Calculated properties

formula; symmetry; method; real part ε_1 of the complex permittivity for 633 nm light; absorptive part ε_2 of the complex permittivity for 633 nm light
Mg2Pt4Ga3; Cmce; DFT-r2SCAN; -11; 14
Sr3Rh2P; R-3c, #167; DFT-r2SCAN; 5.8; 6.1
YCo3ZnB; P6/mmm; DFT-r2SCAN; -3.1; 18
Pd3CuTe; P21/m; DFT-r2SCAN; -4.7; 17
Zr2Ir3Si; R-3m, #166; DFT-r2SCAN; 1.4; 22
Sr2LaPd4Sn3; P-4m2; DFT-r2SCAN; -3.2; 9.7
In5Sb; P-62m, #189; DFT-r2SCAN; -42; 21
ScHf2Ru3; P-3m1, #164; DFT-r2SCAN; 3.2; 21